Calculated properties

compound & symmetry & system & functional & remark & energy of formation [eV per atom] \\
\hline
NiMn$_2$Ge & P4/mmm & - & BEEF-vdW & doubtful: it includes the strain energy of another functional's geometry & -0.1 \\
Hf$_6$NO & P3 & - & r2SCAN meta-GGA & - & -1.3 \\
In$_3$Y$_2$LaSe$_6$ & C2/m & C2/m-ordered, unlike-pair fraction 56% & r2SCAN meta-GGA & - & -1.5 \\
SnTa$_5$ & Cmmm & - & SOGGA & - & -0.1 \\
AuY & Cmcm & - & optB88-vdW & - & -1.0 \\
In$_4$NP$_2$Sb & P3m1 & P3m1-ordered, unlike-pair fraction 10% & DFT (PBEsol) & - & 0.1 \\
GeSi6C7 & Imm2 & - & PET-OMat-S (machine-learned potential) & - & -0.2 \\
ordered MgSnSe$_{1.5}$Te$_{0.5}$ & Amm2 & - & DFT-LDA & doubtful: it includes the strain energy of another functional's geometry & -0.5 \\
Mo$_3$CAs & Cmcm & - & PET-OMAD-S (machine-learned potential) & - & -0.2 \\
PtMg$_2$O$_4$ & Cmmm & - & DFT (PBEsol) & - & -1.9 \\
ordered AlAs$_{0.8}$P$_{0.2}$ & I$\bar{4}$ & - & DFT (PBEsol) & - & -0.5 \\
VBAsO & P4/nmm & - & MS2 & doubtful: it includes the strain energy of another functional's geometry & -0.5 \\
FeMg$_5$S$_6$ & C2/m & - & DFT (PBEsol) & - & -1.2 \\
Sn$_3$In$_5$AuCu$_3$ & Cm & - & SevenNet-0 (machine-learned potential) & - & -0.1 \\
Cd$_2$Cu$_2$Mg$_3$P$_4$ & P$\bar{3}$m1 & - & r2SCAN meta-GGA & - & -0.4 \\
Cd$_5$MgSe$_2$Te$_4$ & P3m1 & - & HSE06 hybrid DFT & - & -0.7 \\
GeIrF$_6$ & P$\bar{3}$ & - & r2SCAN meta-GGA & - & -1.9 \\
SnHg$_3$Te$_3$S & Cm & - & PET-OMAD-S (machine-learned potential) & - & -0.1 \\
Ni$_5$Cr & Cmmm & - & DFT (PBEsol) & - & 0.0 \\
Ru$_2$LaSi & Cmcm & - & vdW-DF-cx & doubtful: it includes the strain energy of another functional's geometry & -0.6 \\
Al$_4$NiCo$_5$Ti$_2$ & I4/mmm & - & DFT (PBEsol) & - & -0.6 \\
C$_{10}$H$_6$Cl$_2$AgI$_4$N$_2$ & P$\bar{1}$ & - & r2SCAN+D3(BJ)-ATM & doubtful: it includes the strain energy of another functional's geometry & 0.0 \\
Pb$_4$CdSe$_5$ & I4/mmm & - & HSE06 hybrid DFT & - & -0.6 \\
CuMo & Pmma & - & optB88-vdW & doubtful: it includes the strain energy of another functional's geometry & 0.2 \\